Calculated properties

We ran r²SCAN on P on Si's site next to S on O's site in alpha-quartz SiO2 (space group P3221) (charge -1) and found that its Bader charge of one Si atom 2.2 Å from the defect center is 3.08 e, its ⟨q_Bader⟩ over 2 O atoms at 2.3 Å from the defect centre is -1.58 e, its Bader charge of one O atom 2.8 Å from the defect center is -1.61 e, its 2-atom average QTAIM charge for the lower-valued of 2 kinds of O site 3.1 Å from the defect centre is -1.62 e, its O QTAIM charge (single atom, 3.1 Å from the defect centre, higher-valued of 2 site types there) is -1.56 e and its Bader charge of one Si atom 3.2 Å from the defect center is 3.23 e.
When a surface Si atom (bonded to 3 Si, and to Cl of the adsorbate; 0.5 Å below the adsorbate-free surface's top heavy atom; one of 2 alike) beside intact adsorbed InCl3 on bare Si(100) p(2×2) surface with tilted dimers (areal coverage of 0.85 per square nanometer) is calculated with r²SCAN on r²SCAN+rVV10 geometries (remark: partly dissociated, with a bond stretched by over 18%; at best metastable, as a reacted form is lower), the Bader effective charge of silicon in the ground state is 0.31 e and the q_Bader(Si) with the core hole (hole charge included) is -0.68 e.